First-principles data

Within HSE06, a hafnium–vacancy defect pair (HfGe–VO) in alpha-quartz germanium dioxide (charge +1, spin 1/2, about C1 symmetry, nucleus: O with 2 Ge at 1.73 to 1.77 Å, 1.77 Å from the atom with the most spin) (remark: this charge is never the stable one) is found to have a smallest-magnitude principal value of the ¹⁷O hyperfine tensor of -93.0 MHz, a principal component of A(¹⁷O) with the second-largest magnitude of -93.6 MHz, a largest-magnitude principal value of the ¹⁷O hyperfine tensor of -129 MHz and a core spin-polarisation contribution to A_iso(¹⁷O) of 7.54 MHz. Within HSE06, a hafnium–yttrium defect pair (HfAl–YAl) in alpha-alumina (charge 0, spin 1/2, about C3 symmetry, nucleus: O with 2 Al at 1.83 to 1.85 Å, 1 Hf at 2.14 Å and 1 Y at 2.28 Å, 2.14 Å from the atom with the most spin, mean of 3 alike) is found to have a smallest-magnitude principal value of the ¹⁷O hyperfine tensor of -2.10 MHz, a principal component of A(¹⁷O) with the second-largest magnitude of -2.47 MHz, a largest-magnitude principal value of the ¹⁷O hyperfine tensor of -14.2 MHz and a core spin-polarisation contribution to A_iso(¹⁷O) of 2.03 MHz. Within HSE06, an aluminum–lanthanum defect pair (AlSi–LaHf) in hafnon (hafnium silicate) (charge -1, spin 1/2, about C1 symmetry, nucleus: O with 1 Al at 1.69 Å, 1 Hf at 2.02 Å and 1 La at 2.35 Å, 2.47 Å from the atom with the most spin) is found to have a smallest-magnitude principal value of the ¹⁷O hyperfine tensor of 11.4 MHz, a principal component of A(¹⁷O) with the second-largest magnitude of 11.7 MHz, a largest-magnitude principal value of the ¹⁷O hyperfine tensor of -46.9 MHz and a core spin-polarisation contribution to A_iso(¹⁷O) of 16.4 MHz. An aluminum–tungsten defect pair (AlZr–WHf) in ordered Hf0.5Zr0.5O2 [Pc] (polar orthorhombic phase, Hf and Zr in alternate (001) planes, charge -3, spin 1, about C1 symmetry, nucleus: O with 1 Hf at 2.03 Å, 1 Zr at 2.08 Å and 1 W at 2.10 Å, 2.1 Å from the atom with the most spin) was studied in HSE06, where its smallest-magnitude principal value of the ¹⁷O hyperfine tensor equals 0.36 MHz, its principal component of A(¹⁷O) with the second-largest magnitude equals 1.27 MHz, its largest-magnitude principal value of the ¹⁷O hyperfine tensor equals 8.01 MHz and its core spin-polarisation contribution to A_iso(¹⁷O) equals 1.45 MHz. Manganese replacing zirconium (MnZr) in monoclinic zirconia [P21/c] (charge +1, spin 2, about C1 symmetry, nucleus: O with 1 Mn at 2.05 Å and 2 Zr at 2.36 to 2.37 Å, 2.05 Å from the atom with the most spin) was studied in HSE06, where its smallest-magnitude principal value of the ¹⁷O hyperfine tensor equals 18.7 MHz, its principal component of A(¹⁷O) with the second-largest magnitude equals 20.5 MHz, its largest-magnitude principal value of the ¹⁷O hyperfine tensor equals -77.0 MHz and its core spin-polarisation contribution to A_iso(¹⁷O) equals 26.9 MHz. Within HSE06, Hf on Y's site next to interstitial H in cubic Y2O3 [Ia-3] (charge +1, spin 1/2, on the Y site with 6 O at a mean 2.28 Å, about C1 symmetry, nucleus: O with 4 Y at 2.27 to 2.33 Å and 1 H at 2.38 Å, 2.38 Å from the atom with the most spin) (remark: this charge is never the stable one) is found to have a smallest-magnitude principal value of the ¹⁷O hyperfine tensor of -7.74 MHz, a principal component of A(¹⁷O) with the second-largest magnitude of -7.88 MHz, a largest-magnitude principal value of the ¹⁷O hyperfine tensor of -53.7 MHz and a core spin-polarisation contribution to A_iso(¹⁷O) of 13.0 MHz. Within HSE06, Sn on Hf's site next to W on Hf's site in monoclinic HfO2 [P21/c] (charge -1, spin 1/2, about C1 symmetry, nucleus: O with 2 Hf at 2.01 to 2.09 Å and 1 Sn at 2.09 Å, 3.85 Å from the atom with the most spin) (remark: this charge is never the stable one; may be spin-contaminated) is found to have a smallest-magnitude principal value of the ¹⁷O hyperfine tensor of 58.4 MHz, a principal component of A(¹⁷O) with the second-largest magnitude of 59.6 MHz, a largest-magnitude principal value of the ¹⁷O hyperfine tensor of 85.7 MHz and a core spin-polarisation contribution to A_iso(¹⁷O) of -6.20 MHz. Vanadium (V, which isn't a vacancy) on La's site in hexagonal La2O3 [P-3m1] (charge +1, spin 1/2, about Cs symmetry, nucleus: O with 1 V at 1.77 Å and 3 La at 2.61 to 2.72 Å, 1.77 Å from the atom with the most spin, mean of 2 alike) was studied in HSE06, where its smallest-magnitude principal value of the ¹⁷O hyperfine tensor equals -1.09 MHz, its principal component of A(¹⁷O) with the second-largest magnitude equals 6.77 MHz, its largest-magnitude principal value of the ¹⁷O hyperfine tensor equals 7.62 MHz and its core spin-polarisation contribution to A_iso(¹⁷O) equals -3.64 MHz. Within HSE06, a fluorine–magnesium defect pair (FO–MgTi) in rutile titanium dioxide (charge 0, spin 1/2, about C1 symmetry, nucleus: O with 3 Ti at 1.93 to 2.06 Å, 2.69 Å from the atom with the most spin, mean of 2 alike) (remark: this charge is never the stable one) is found to have a smallest-magnitude principal value of the ¹⁷O hyperfine tensor of -1.97 MHz, a principal component of A(¹⁷O) with the second-largest magnitude of -2.37 MHz, a largest-magnitude principal value of the ¹⁷O hyperfine tensor of -21.4 MHz and a core spin-polarisation contribution to A_iso(¹⁷O) of 5.32 MHz. An aluminum–aluminum defect pair (AlSn–AlSn) in rutile tin dioxide [P42/mnm] (charge 0, spin 1, about C1 symmetry, nucleus: O with 2 Al at 2.12 to 2.17 Å and 1 Sn at 2.21 Å, with the most spin) was studied in HSE06, where its smallest-magnitude principal value of the ¹⁷O hyperfine tensor equals 39.7 MHz, its principal component of A(¹⁷O) with the second-largest magnitude equals 41.2 MHz, its largest-magnitude principal value of the ¹⁷O hyperfine tensor equals -159 MHz and its core spin-polarisation contribution to A_iso(¹⁷O) equals 57.7 MHz. Within HSE06, Al on Si's site next to interstitial Na in α-quartz SiO2 [P3221] (charge -1, spin 1/2, about C1 symmetry, nucleus: O with 2 Si at 1.59 to 1.73 Å and 1 Na at 2.43 Å, 1.73 Å from the atom with the most spin) (remark: this charge is never the stable one) is found to have a smallest-magnitude principal value of the ¹⁷O hyperfine tensor of -24.1 MHz, a principal component of A(¹⁷O) with the second-largest magnitude of -24.3 MHz, a largest-magnitude principal value of the ¹⁷O hyperfine tensor of -32.0 MHz and a core spin-polarisation contribution to A_iso(¹⁷O) of 1.37 MHz. Within HSE06, chromium replacing zinc (CrZn) in ZnO (zinc oxide) (charge +1, spin 3/2, about Cs symmetry, nucleus: O with 1 Cr at 1.88 Å and 3 Zn at 2.03 to 2.05 Å, 1.88 Å from the atom with the most spin) is found to have a smallest-magnitude principal value of the ¹⁷O hyperfine tensor of -0.15 MHz, a principal component of A(¹⁷O) with the second-largest magnitude of -2.42 MHz, a largest-magnitude principal value of the ¹⁷O hyperfine tensor of 8.06 MHz and a core spin-polarisation contribution to A_iso(¹⁷O) of 0.56 MHz.